First-principles data

r2SCAN gives HfTi3Si3Ge (space group Pm, monoclinic) a mean Hf-site bond distance (CN = 7) of 2.713 Å.
PBEsol predicts that HfCSe4 (space group C2/m, monoclinic) has a mean Hf-site bond distance (CN = 7) of 2.836 Å.
PBEsol predicts that ordered Zr0.6Hf0.4O2 (space group C2/m, monoclinic) has a mean Hf-site bond distance (CN = 7) of 2.176 Å.